trigonal Nb2W2CN3 in P3m1, trigonal / PBEsol+DMFT / largest lasting moment of a d shell in the paramagnet 0.068 μB / largest instantaneous moment of a d shell 1.621 μB
monoclinic Hf2TaNbCr2N6 in C2, monoclinic / PBEsol+DMFT / largest lasting moment of a d shell in the paramagnet 2.027 μB / largest instantaneous moment of a d shell 2.550 μB
zinc-blende mercury(II) selenide in F-43m, cubic, nickel incorporated on the mercury sublattice, 1 out of 16 / PBEsol+DMFT / largest lasting moment of a d shell in the paramagnet 0.700 μB / largest instantaneous moment of a d shell 1.047 μB
MnBiO4 in Cmmm / PBEsol+DMFT / largest lasting moment of a d shell in the paramagnet 3.370 μB / largest instantaneous moment of a d shell 3.547 μB
orthorhombic CaCoGa4 in Pmma, orthorhombic, neutral cobalt-site vacancy, supercell of 24 atoms / PBEsol+DMFT / largest lasting moment of a d shell in the paramagnet 0.073 μB / largest instantaneous moment of a d shell 1.362 μB
triclinic Na2Cu3Ge4O12 in P-1, triclinic / PBEsol+DMFT (remark: not the ground state) / largest lasting moment of a d shell in the paramagnet 0.865 μB / largest instantaneous moment of a d shell 0.943 μB
Fe4Ni5 in I4/mmm, (100) surface, 7.5 Å film / PBEsol+DMFT / largest lasting moment of a d shell in the paramagnet 2.746 μB / largest instantaneous moment of a d shell 2.897 μB
TiRh2Al3, thin film exposing the (110) face, film thickness ~8 Å, plane indexed on the ordered lattice, Ru replacing the outermost Al atoms / PBEsol+DMFT / largest lasting moment of a d shell in the paramagnet 0.864 μB / largest instantaneous moment of a d shell 1.820 μB / mass enhancement of the quasiparticles 1.419
cubic MgScNi4 in F-43m, cubic, cobalt incorporated on the nickel sublattice, 1 out of 16 / PBEsol+DMFT / largest lasting moment of a d shell in the paramagnet 0.610 μB / largest instantaneous moment of a d shell 1.511 μB
WVS2Se2 in P3m1 / PBEsol+DMFT / largest lasting moment of a d shell in the paramagnet 0.538 μB / largest instantaneous moment of a d shell 1.842 μB
V3Ru2Fe2, thin film exposing the (0001) face, ≈12-Å-thick layer, indices in the ordered crystal's lattice basis / PBEsol+DMFT / largest lasting moment of a d shell in the paramagnet 1.195 μB / largest instantaneous moment of a d shell 2.089 μB / mass enhancement of the quasiparticles 1.974
Zr2CoRuSi2 in C2/m / PBEsol+DMFT / largest lasting moment of a d shell in the paramagnet 0.095 μB / largest instantaneous moment of a d shell 1.468 μB / mass enhancement of the quasiparticles 1.120